Calculated properties

At the PBEsol on HSE06 geometries level, the $\mathrm{C_{Si}}$–$\mathrm{S_{C}}$ center in 4H-carborundum (4H polytype, charge +1, spin 1/2, on the hexagonal site of C and the quasi-cubic site of Si, about Cs symmetry, nucleus: C with 1 C at 1.56 Å and 3 Si at 1.89 to 1.96 Å, 1.56 Å from the atom with the most spin, mean of 2 alike) shows an isotropic ¹³C hyperfine coupling constant of -9.55 MHz, a dipolar ¹³C hyperfine coupling constant T (A∥ = a$_{iso}$ + 2T) of 1.86 MHz and a Voronoi spin population of the atom of 0.024 electrons. At the r²SCAN on HSE06 geometries level, the point defect $\mathrm{Na_{C}}$ in diamond (carbon) (charge -1, spin 1, about C2v symmetry, nucleus: C with 4 C at 1.52 to 1.54 Å, 3.65 Å from the atom with the most spin, mean of 6 alike) (remark: in a test radical the isotropic part was over 25% off the all-electron value) shows an isotropic ¹³C hyperfine coupling constant of 5.48 MHz and a dipolar ¹³C hyperfine coupling constant T (A∥ = a$_{iso}$ + 2T) of 0.89 MHz.